Simulation summary

With r²SCAN+rVV10, we obtain for a freestanding (001)-oriented HfO2 thin film 6 cation layers thick, cut from the ferroelectric orthorhombic Pca2_1 phase (polar axis along c, 1×2 cell, F⁻ adsorption on the positive face and F-for-O substitution on the negative face, 3 of each per 52 Å² cell) (remark: not checked against measurements; includes the effect of the field from its faces' net charge; it may have no barrier to the lower form; only metastable) an excess stress per surface in the direction of the 5.01 Å cell edge (positive values tensile) of 1.79 N/m, an excess stress per surface transverse to the 5.01 Å cell edge (positive values tensile) of 0.85 N/m and a magnitude of the excess shear stress per face along the 5.01 Å cell edge of 1.78 N/m.